[MEAM (force field)] D011 nickel trialuminide: volume = 14.8 Å³/atom
[r2SCAN] Zr2NbVO8F2 (Cm) (remark: doubtful): electron effective mass = 1.92 m_e
[SOGGA] Hg8N4ICl3 (P-3m1) (remark: doubtful: the cell and its end members may not have kept one structure): energy of mixing from Hg2NCl and Hg2NI in the P63/mmc structure = 4.774 meV/atom
[LDA] Zr2TiSn2Se10 (P3m1), In_Sn (site 1 of 2), on 1 of 6 sublattice sites: calculated gap between filled and empty levels = 0.000 eV
[r2SCAN+D3(BJ)] AcFBrI (R3m): volume = 31.5 Å³/atom
[mBEEF] Ta8Nb (I4/mmm), (110) surface, 7.0 Å film (remark: doubtful: it includes the strain energy of another functional's geometry): surface energy = 2.49 J/m2
[EV93] (101) Zr4CuGa surface (P4/mcc), 6.1 Å thick: calculated band gap = 0.00 eV
[r2SCAN] (001) TaAsTe surface (Immm), 19.3 Å thick: surface energy = 1.16 J/m2
[HSE06] CrMoF6 (R-3), Bi_Mo, on 1 of 4 sublattice sites: calculated widest gap near the Fermi level = 2.977 eV, calculated gap between filled and empty levels = 2.977 eV, net spin moment of the cell = 21 μB, largest spin moment on one atom = 2.610 μB
[PET-MAD-S 1.6 (machine-learned potential)] (0001) Mg6In8Ga surface (R-3), 12.2 Å thick: surface energy = 0.44 J/m2
[HSE06] BaLa2PdO5 (P4/mbm), Cl_O (6-fold site), on 1 of 20 sublattice sites: lattice constant a = 6.932 Å, lattice constant c = 6.040 Å, mean distance from the doped site to its nearest neighbour = 2.331 Å, change in volume per atom = 3.822 %
[OFR2] Sc4InAlN6 (P3m1), P_N (site 1 of 6), on 1 of 24 sublattice sites (remark: doubtful: it includes the strain energy of another functional's geometry): substitution energy = 3.89 eV